Calculated properties

r²SCAN run on Al3SiCN3 (P3m1), Sc on Si's site finished: FWHM of the defect emission band at 300 K = 0.51 eV, Huang–Rhys parameter S of the defect center = 6.9